[r2SCAN+rVV10] bare Re(0001) surface, C atom (in C2H6N; bonded to 3 H and N; one of 2 alike) of the adsorbed product of the step SiMe3(NMe2) → SiMe3* + NMe2*, coverage 0.95 per nm² (remark: the product may have lower forms): d_C-H = 1.10 angstrom, d_C-N = 1.47 angstrom, height above the topmost non-hydrogen atom of the adsorbate-free surface = 2.7 angstrom
[r2SCAN+rVV10] clean β-Si₃N₄(0001) surface, C atom (bonded to 3 H and C; 3.3 Å above the adsorbate-free surface's top heavy atom; one of 5 alike) of intact adsorbed SiH2(NHtBu)2, coverage 0.67 per nm² (remark: the surface is metastable, as it has a lower form; partly dissociated, with a bond stretched by over 18%; at best metastable, as a reacted form is lower): d_C-H = 1.09 angstrom, d_C-C = 1.53 angstrom